Compound; Case; Theory; Remark; Core-level Zn 2p3/2 binding-energy shift (relative to the substrate's own line) [eV]
bare w-ZnO(10-10); "surface Zn atom (bonded to 3 O, and to N of the adsorbate; 0.1 Å above the adsorbate-free surface's top heavy atom) beside the adsorbed product of the step SiH3* → SiH2* + H* (earlier: SiH3(NiPr2) dissociates at its bond to NiPr2), at a coverage of 0.75/nm²"; HSE06 ΔSCF on r2SCAN+rVV10 geometries; "its lab check passed, but had no case like this; the product may have lower forms"; -0.16